Calculated properties

Task: estimate the PET-OMAD-S (machine-learned potential) result for scandium tantalum zinc arsenide (ScTaZnAs) in Pmmn (remark: without LO-TO splitting).
Answer: highest phonon wavenumber at q = 0 (without LO–TO splitting) 316 cm^-1